First-principles data

With BLYP, we obtain for lead at the gold position (Pb_Au) (site 2 of 2) in monoclinic TlAu3O6 (C2/m, No. 12) (substitution level 1/9) (remark: doubtful: it includes the strain energy of another functional's geometry) a substitution energy of -1.0 eV.
Calculations on silicon at the germanium position (Si_Ge) (site 1 of 3) in hexagonal Pt2Ni12Ge7 (P-6, No. 174) (substitution level 1/14) with DFT-r2SCAN yield a substitution energy of -0.7 eV.
Calculations on lutetium at the hafnium position (Lu_Hf) (site 1 of 2) in trigonal ordered Hf0.5Ti0.5S1.25Se0.75 (P3m1, No. 156) (substitution level 1/8) with r2SCAN+D3(BJ)-ATM yield a substitution energy of 0.3 eV.
With SCAN+rVV10, we obtain for La substituting for Sc (next to 10 Cu and 8 Ni) in Sc2Ni5Cu5 (Pmmm) (1 in 4) (remark: doubtful: it includes the strain energy of another functional's geometry) a substitution energy of -0.1 eV.
Calculations on gold at the palladium position (Au_Pd) (next to 8 Pd and 4 Sn) in tetragonal Pd2AgSn (P4/mmm, No. 123) (substitution level 1/16) with DFT-HSE06 (remark: doubtful: it includes the strain energy of another functional's geometry) yield a substitution energy of 0.8 eV.
Calculations on lithium at the palladium position (Li_Pd) in tetragonal CaPd4Ge2 (P4_2/mnm, No. 136) (substitution level 1/16) with DFT-r2SCAN yield a substitution energy of 0.2 eV.
With optB86b-vdW, we obtain for Pt substituting for Sn in CoSn2 (I4/mcm) (1 in 16) (remark: doubtful: it includes the strain energy of another functional's geometry) a substitution energy of 0.2 eV.
With DFT-HSE06, we obtain for arsenic at the tin position (As_Sn) in orthorhombic La5AuSn2 (Pbam, No. 55) (substitution level 1/8) a substitution energy of -0.9 eV.
Calculations on Al substituting for Sn (site 2 of 2) in HgZnSn2Sb4 (I-4) (1 in 8) with r2SCAN+rVV10 yield a substitution energy of -0.2 eV.
Calculations on zinc at the silicon position (Zn_Si) in FeSi-type RuSi (substitution level 1/16) with DFT-HSE06 (remark: doubtful: it includes the strain energy of another functional's geometry) yield a substitution energy of 2.0 eV.
With DFT-PBEsol, we obtain for lead at the antimony position (Pb_Sb) (site 2 of 2) in a sheet of InSbSe (substitution level 1/12) a substitution energy of 1.0 eV.
With PET-OMAD-S (machine-learned potential), we obtain for arsenic at the selenium position (As_Se) (next to 6 Pb) in monoclinic MgPb5SSe5 (P2/m, No. 10) (substitution level 1/10) a substitution energy of 1.3 eV.
Calculations on arsenic at the sulfur position (As_S) (site 5 of 5) in trigonal ordered Hf0.5Zr0.5S1.25Se0.75 (P3m1, No. 156) (substitution level 1/15) with SevenNet-l3i5+D3(BJ) (machine-learned potential) yield a substitution energy of 2.4 eV.
With MACE-MPA-0 (machine-learned potential), we obtain for nitrogen at the oxygen position (N_O) (site 2 of 6) in monoclinic ordered Mg0.5Zn0.5O (Pm, No. 6) (substitution level 1/16) a substitution energy of 5.3 eV.
Calculations on tantalum at the hafnium position (Ta_Hf) in orthorhombic Zn2HfO4 (Pbam, No. 55) (substitution level 1/4) with mBEEF (remark: doubtful: it includes the strain energy of another functional's geometry) yield a substitution energy of 3.5 eV.
Calculations on bismuth at the platinum position (Bi_Pt) (site 3 of 3) in tetragonal Pt3Al (P4/mbm, No. 127) (substitution level 1/24) with LAK (remark: doubtful: it includes the strain energy of another functional's geometry) yield a substitution energy of 1.9 eV.
Calculations on As substituting for Ti in TiRh3 (Pm-3m) (1 in 8) with DFT-r2SCAN yield a substitution energy of 2.0 eV.
Calculations on W substituting for Nb in Zr3Nb2MoN6 (P-6m2) (1 in 8) with DFT-HSE06 yield a substitution energy of 2.3 eV.
With DFT-r2SCAN, we obtain for selenium at the sulfur position (Se_S) in a sheet of HfS2 (substitution level 1/24) a substitution energy of 0.4 eV.
With TM, we obtain for platinum at the palladium position (Pt_Pd) in tetragonal La2Ir3PdAl4 (P-4m2, No. 115) (substitution level 1/4) (remark: doubtful: it includes the strain energy of another functional's geometry) a substitution energy of -0.5 eV.
With vdW-DF3-opt1, we obtain for arsenic at the sulfur position (As_S) (site 1 of 3) in monoclinic ordered PtSSe0.25Te0.75 (Cm, No. 8) (substitution level 1/12) (remark: doubtful: it includes the strain energy of another functional's geometry) a substitution energy of 0.2 eV.
With MS0, we obtain for Re substituting for Ta in KTaO3 (Pm-3m) (1 in 7) (remark: doubtful: it includes the strain energy of another functional's geometry) a substitution energy of 6.0 eV.
Calculations on aluminum at the germanium position (Al_Ge) (site 1 of 6) in tetragonal SnGe11 (P-4m2, No. 115) (substitution level 1/44) with optB88-vdW (remark: doubtful: it includes the strain energy of another functional's geometry) yield a substitution energy of -0.2 eV.
Calculations on niobium at the titanium position (Nb_Ti) in tetragonal Ti2FeCoSb2 (P-4m2, No. 115) (substitution level 1/8) with DFT-r2SCAN (remark: doubtful) yield a substitution energy of 0.3 eV.
Calculations on sulfur at the selenium position (S_Se) (site 2 of 3) in a sheet of Hf2PtSe3Te3 (substitution level 1/9) with DFT-HSE06 (remark: doubtful: it includes the strain energy of another functional's geometry) yield a substitution energy of -0.2 eV.
With AM05, we obtain for cobalt at the rhodium position (Co_Rh) in CsCl-type RhAl (substitution level 1/16) (remark: doubtful: it includes the strain energy of another functional's geometry) a substitution energy of 1.1 eV.
Calculations on aluminum at the gallium position (Al_Ga) in monoclinic Ga2Ti2O7 (P2_1/c, No. 14) (substitution level 1/8) with r2SCAN+D3(BJ) (remark: doubtful: it includes the strain energy of another functional's geometry) yield a substitution energy of -2.9 eV.
With DFT-HSE06, we obtain for indium at the mercury position (In_Hg) in tetragonal Ba2Hg (I4/mmm, No. 139) (substitution level 1/9) a substitution energy of 0.1 eV.
Calculations on arsenic at the palladium position (As_Pd) in cubic Pd3In7 (Im-3m, No. 229) (substitution level 1/12) with r2SCAN+D3(BJ) (remark: doubtful: it includes the strain energy of another functional's geometry) yield a substitution energy of 2.1 eV.
Calculations on bismuth at the tellurium position (Bi_Te) (4-fold site) in orthorhombic Tl2SnTe5 (Fmmm, No. 69) (substitution level 1/20) with DFT-r2SCAN (remark: doubtful) yield a substitution energy of 0.1 eV.
Calculations on P substituting for S (site 4 of 8) in Ta2NbWS8 (P3m1) (1 in 32) with r2SCAN+SOC (remark: doubtful: it includes the strain energy of another functional's geometry) yield a substitution energy of 2.1 eV.
With DFT-PBEsol, we obtain for selenium at the tellurium position (Se_Te) in rhombohedral BaAg3Te3 (R-3, No. 148) (substitution level 1/12) a substitution energy of -0.2 eV.